DFT (r2SCAN) gives Cu2BiS3 (space group Fdd2, no. 43) a ħω_p of 1.75 eV, a √⟨v_F²⟩ of 1.93 ×10⁵ m/s, a resistivity–mean free path product (ρλ) of 34.7 ×10⁻¹⁶ Ω m², a lowest free-carrier plasma energy of 1.25 eV, a maximum Drude plasma frequency of 2.10 eV and a best-axis ρλ of 26.3 ×10⁻¹⁶ Ω m².

r2SCAN+U shifted to the HSE06 gap gives PaHfMoO6 (space group P-31c) an ordinary-ray index of refraction at a wavelength of 589 nm of 2.35 and an index of refraction along c at a wavelength of 589 nm of 2.15.

DFT (r2SCAN) predicts that Ho3SbO3 (space group C2/m) has an average atomic basin volume of holmium from Bader analysis of 14.8 Å³, an average atomic basin volume of antimony from Bader analysis of 38.5 Å³ and an average atomic basin volume of oxygen from Bader analysis of 14.6 Å³.

r2SCAN+rVV10 predicts that K6GeBr8 (space group R-3, no. 148) has an enthalpy of formation of -1.7 eV per atom.

DFT (r2SCAN) gives SnIn8Ag2 (space group P-1, no. 2) a stiffness coefficient c11 of 47.7 GPa, a stiffness coefficient c12 of 34.5 GPa, a stiffness coefficient c13 of 43.9 GPa, a stiffness coefficient c22 of 56.4 GPa, a stiffness coefficient c23 of 42.3 GPa and a stiffness coefficient c33 of 60.3 GPa.

DFT (r2SCAN) gives Ta6MoCr (space group I4/mmm) an unscreened Drude plasma frequency ħω_p of 6.28 eV, a lowest bare plasma energy over all polarisations of 5.22 eV, a lowest-energy plasmon of 22.24 eV, a −Re(ε)/Im(ε) at a wavelength of 633 nm of 0.03, a solar energy absorption of an opaque layer of 37 % and a daylight transmittance of a 10 nm film of 25 %.

r2SCAN+rVV10 shifted to the HSE06 gap predicts that PaLaCa2S6 (space group R3, no. 146) has a n(0) of 2.30, a high-frequency dielectric constant of 5.29, a refractive index at a wavelength of 589 nm of 2.43, a long-wavelength birefringence of 0.003, a double refraction for 589 nm light of 0.001 and an Abbe number of 13.

r2SCAN+rVV10 gives C11H17ClO3Pd (space group P-1, no. 2) an average atomic basin volume of palladium from Bader analysis of 21.1 Å³, an average atomic basin volume of hydrogen from Bader analysis of 6.6 Å³, an average atomic basin volume of carbon from Bader analysis of 8.4 Å³, an average atomic basin volume of oxygen from Bader analysis of 16.8 Å³ and an average atomic basin volume of chlorine from Bader analysis of 30.1 Å³.